Ba₅Bi₂O₂ [C2/m]
functional: PBEsol+D3
remark: doubtful: it includes the strain energy of another functional's geometry
formation energy: -1.82 eV per atom

BaAg₂Ge₂ [I4/mmm], Ga(Ge) defect, with 10% gallium
functional: AM05
density of states within about 0.4 eV of the Fermi level: 0.390 states/eV per atom

ordered MoSe₁.₆Te₀.₄, v(Se)⁰ defect (site 7 of 8) in a sheet, 30-site supercell
functional: DFT (PBEsol)
electron affinity: 4.34 eV

V3Mo [Cmcm], (001) surface, 4.3 Å film
functional: r2SCAN+D3(BJ)
density of states within about 0.2 eV of the Fermi level: 1.326 states/eV per atom